Calculated properties

Q: What does hybrid DFT (HSE06) give for YMg2PaS6 in R3?
A: The calculated least direct gap is 3.24 eV, the calculated band gap with spin-orbit coupling is 3.01 eV and the calculated least direct gap with spin-orbit coupling is 3.04 eV.

Task: estimate the DFT (r2SCAN) result for In4B6O15 in R3.
Answer: calculated least direct gap 4.32 eV